Calculated properties

Formula & Space group & Case & Method & Remark & Result \\
\hline
beta-Ge3N4 & P63/m & neutral Ge-on-N antisite (site 2 of 2), 28-atom cell & PBEsol & doubtful & net spin magnetisation per cell 0.500 μB; maximum site-projected spin moment 0.089 μB \\
In$_5$GaAl$_2$P$_6$Sb$_2$ & Pm & - & PBEsol & - & formation enthalpy -0.19 eV per atom \\
Cd$_2$Zn$_2$S$_3$Se & P3m1 & phosphorus-on-sulfur substitution (next to 3 Cd and 1 Zn), x_P = 16.7% & PBEsol & - & unit cell dimension a 3.965 Å; cell parameter along the c axis 13.35 Å; average distance from the impurity site to the 4 nearest atoms 2.476 Å; relative change in volume per atom -0.275 % \\
B19 WIr & Pmma & (001) facet, 19.4 Å thick film & optB86b-vdW & - & D(E) averaged from about 0.2 eV below to about 0.2 eV above E$_F$ 0.765 states/eV per atom \\